Computed values

Compound & Space group & Case & Theory & Remark & Result \\
\hline
Ta₄Rh & - & (110) thin film, film thickness ~10 Å, {310}-oriented with respect to the parent cubic axes, Nb in place of the outermost Ta & TASK & - & electronic density of states near the Fermi level (within about 0.2 eV) 1.071 states/eV per atom \\
YTaN2O & Pmc21 & - & HSE06 hybrid DFT & - & mean atomic volume 12.2 A^3/atom \\
La2Pt3Zn2 & P21/m & - & AM05 & - & electronic density of states near the Fermi level (within about 0.4 eV) 0.514 states/eV per atom \\
MgZnIn & - & (11-20) film, about 9 Å thick & DFT (PBEsol) & - & workfunction 4.14 eV \\
K₂LiNiF₆ & Fm3̄m, #225 & point defect Sr_K, substitution level 1/6 & HISS & - & total spin magnetic moment of the cell 4 μ_B; largest on-site spin moment 1.788 μ_B \\
Na₂Cu₂ZrS₄(010) & C2/m, #12 & 3.7 Å slab & HSE06 hybrid DFT & - & E_surf 0.31 J/m2 \\
Ga₇As₂Sb₅ & I4̄m2, #119 & point defect Ge_Sb (site 3 of 3), substitution level 1/10 & optB88-vdW & doubtful: it includes the strain energy of another functional's geometry & substitutional energy 0.47 eV \\
Nb6WZn & I4/mmm & Cu substituting for Zn, 1 in 4 & HISS & - & electronic density of states near the Fermi level (within about 0.4 eV) 0.804 states/eV per atom \\